With DFT-PBEsol, we obtain for H atoms randomly occupying interstitial sites in Ru in P6₃/mmc, hexagonal (6.2 for every 100 atomic sites of the perfect crystal) a DOS at EF of 0.84 states/(eV atom).
Calculations on the reaction SiF2I* → SiFI* + F* on Si-terminated tetragonal MoSi2(112) with RPBE//rev-vdW-DF2 (remark: only an estimate, as no saddle converged) yield an activation energy from the adsorbed reactant of 0.55 eV.
Calculations on a substitutional lithium impurity in diamond (C) with r2SCAN with HSE06 band edges (remark: an unsure finite-size correction; the host's gap may be too narrow) yield a trap level Et − Ev (-/2-) of 3.44 eV, a trap depth Ec − Et (-/2-) of 1.86 eV, a trap level Et − Ev (2-/3-) of 4.47 eV and a trap depth Ec − Et (2-/3-) of 0.83 eV.
With DFT (r2SCAN), we obtain for a-InGaZnO (In:Ga:Zn = 3:1:2) with one O atom replaced by N (original O coordination: 1 Ga at 1.88 Å, 1 Zn at 2.01 Å, 2 In at 2.10 and 2.16 Å, electron chemical potential at the CBM, referred to half a molecule each of N₂ and O₂) (remark: a learned potential made the glass; not checked against measurements, and a related check on crystals missed; one site in one model; may include the glass's own relaxation) a formation energy in charge state +1 of 4.64 eV and a formation energy in charge state -1 of 3.86 eV.
Calculations on rutile TiO₂ codoped with 1 Y_Ti and 1 Cl_O per 8 f.u. (most stable of the configurations tested, unstressed, monoclinic Cm) with HSE06 on r2SCAN+rVV10 geometries (remark: not checked against measurements; its symmetry isn't settled) yield a calculated Eg of 3.8 eV.
Calculations on carbon in an interstitial position in wurtzite AlN in P6₃mc, hexagonal (charge 0, spin 1, about Cs symmetry, nucleus: Al with 4 N at 1.92 to 1.96 Å, 2.49 Å from the atom with the most spin) with PBEsol on HSE06 geometries (remark: the ground state is unsure) yield a ²⁷Al quadrupolar coupling constant of 4.33 MHz and a Voronoi atomic spin population ρ of 0.026 electrons.
With hybrid DFT (HSE06), we obtain for chromium on the silicon site in α-quartz SiO₂ (charge +1, spin 1/2, about C2 symmetry, nucleus: O with 2 Si at 1.60 to 1.62 Å, 3.54 Å from the atom with the most spin, mean of 2 alike) a smallest-magnitude principal value of the ¹⁷O hyperfine tensor of -0.86 MHz, an intermediate-magnitude principal value of the ¹⁷O hyperfine tensor of -0.93 MHz, a ¹⁷O principal hyperfine coupling constant (largest in magnitude) of -2.35 MHz and a core-polarization contribution to the ¹⁷O isotropic hyperfine coupling constant of 0.15 MHz.
Calculations on a vacancy of Si in ZrSiO4 in I41/amd (charge -4, atom: Zr with 8 O at 2.01 to 2.60 Å, 2.7 Å from the defect) with r2SCAN ΔSCF (remark: such values missed their lab check, which had only other elements) yield an EB(Zr 3d) − EB(Zr 3d, perfect crystal) of -1.86 eV, a Zr 3d BE shift due to initial-state effects, relative to the perfect lattice of -1.88 eV and a final-state term of the Zr 3d CLS (referenced to the defect-free bulk) of 0.02 eV.
Calculations on P on Ga's site in zinc-blende GaAs in F-43m (in its lowest form at each charge) with hybrid DFT (HSE06) yield a variation in defect formation energy with Fermi level at the top of the valence band, charge state +1, isotropic volume change of -1.5% of 17 meV, a variation in defect formation energy with Fermi level at the top of the valence band, charge state +1, isotropic volume change of +1.5% of -17 meV, an E_f(ε) − E_f(0) for charge state q = +1 with EF at the VBM, biaxial strain ε = -2% in the (001) plane, most favorable orientation of 93 meV, an E_f(ε) − E_f(0) for charge state q = +1 with EF at the VBM, biaxial strain ε = +2% in the (001) plane, most favorable orientation of 100 meV, a change in defect formation energy at -1% strain under uniaxial stress along [110] for charge state +1, most favorable orientation, Fermi level at the VBM of 56 meV and a change in defect formation energy at +1% strain under uniaxial stress along [110] for charge state +1, most favorable orientation, Fermi level at the VBM of 15 meV.
With r2SCAN+rVV10, we obtain for a 3-layer-thick MoSe₂ nanosheet in AbA/BcB/CaC registry (bottom-up stacking notation, uppercase anions) a vdW gap d_vdW between layers 1 and 2 from the bottom (atomic plane to atomic plane) of 3.248 angstrom and a vdW gap d_vdW between layers 2 and 3 from the bottom (atomic plane to atomic plane) of 3.248 angstrom.
Calculations on Mn substituting for Al at the Σ3 (111)[1-10] symmetric tilt grain boundary in CsCl-type NiAl (3.52 solute atoms/nm²) with r2SCAN + Landauer transport (remark: this method missed its lab check on pure metals' clean boundaries; what a magnetic solute adds depends strongly on the functional; may not be converged) yield a spin-resolved specific resistance (spin up) of 1.50 fΩ m² and a RA_↓ of 2.49 fΩ m².
Calculations on tungsten on the hafnium site in monoclinic HfO₂ (μ_tot(q = +1) = 1 μB, μ_tot(q = 0) = 2 μB) with DFT (r2SCAN) (remark: such values missed their lab check) yield a PL FWHM (0 K, electron capture, initial charge +1) of 0.52 eV.
With hybrid DFT (HSE06), we obtain for chlorine on the oxygen site in hexagonal La₂O₃ in P-3m1, trigonal (at the 1a Wyckoff position with 6 La + 6 O neighbours, average distance 2.94 Å) (remark: a lower state may be missing; a further charge may be stable; this method missed its lab check) a maximum stable charge state of 1 e.
Calculations on the first intermediate in the aqueous cleavage of the Y-O bond of Y(OH)2(H2O)-OY(OH)2(H2O) (a cluster model of Y2O3) by HF with H3O⁺ (3 further explicit waters, etchant at 1 mol/L, its parts already together, a path on which the metal first binds the new group; at this point: with the bond whole and a new group other than water on the metal) with ωB97M-V/SMD//B3LYP-D4 yield a Wiberg index of the scissile Y–O bond to the leaving group of 0.42, an IAO partial charge of the central Y of 1.51 e, an IAO partial charge of the leaving oxygen atom of -0.85 e and an Y-F WBO (newly formed bond) of 0.61.
With ωB97M-V/SMD//B3LYP-D4, we obtain for the fifth transition state in the aqueous cleavage of the Si-N bond of Si(OSiH3)(NH2)2-NHSiH3 (a cluster model of silicon oxynitride) by HF (3 further explicit waters, etchant at 1 mol/L, associative path; at this point: Si-N breaks) a Wiberg index of the scissile Si–N bond to the leaving group of 0.09, an IAO partial charge of the central Si of 1.84 e and an IAO partial charge of the leaving nitrogen atom of -1.00 e.
Calculations on silicon dangling bond with two Si neighbors and one O neighbor, near the interface of a HfO₂/SiO₂ bilayer on Si(001) (0.5 Å into the Si from interface 4, the lower (001) face of Si against SiO2, total charge 0, reaction: Si• + H2O → Si-OH + H) with HISS (remark: one path at one site in one model; the released atom ends up bonded, not free; not checked against measurements) yield a transition-state energy relative to the isolated neutral dangling bond and gas-phase H₂O of 0.36 eV and an energy change from the isolated neutral dangling bond and gaseous H₂O to the final state of -1.43 eV.